First-principles data

formula  symmetry  system  theory  result
Ag1 Au2 Bi1  #187  -  PET-OMat-S (machine-learned potential)  lowest zone-center optical phonon frequency (negative if imaginary) 66.48 cm-1
BaTiO3  Amm2  +0.75% biaxial strain in the (010) plane  GGA-PBEsol  E(ε) − E(0) 1.258 meV/atom; mean biaxial stress (tension positive) 2.396 GPa